{"compound": "near-interfacial V_O in an amorphous La2O3/SiO2 bilayer, both layers amorphous", "system": "distance to interface 1 = 0.3 Å, in a-SiO2, nearest neighbors 2 × La, 1 × Si", "method": "HSE06 hybrid DFT", "remark": "one site in one model; not converged with the cell's size; this method missed its lab check", "(+2/0) charge transition level above the VBM of amorphous La2O3 [eV]": 2.47, "(+2/0) charge transition level below the CBM of amorphous La2O3 [eV]": 2.25, "(+2/0) charge transition level above the VBM of amorphous SiO2 [eV]": 4.52, "(+2/0) charge transition level below the CBM of amorphous SiO2 [eV]": 2.95}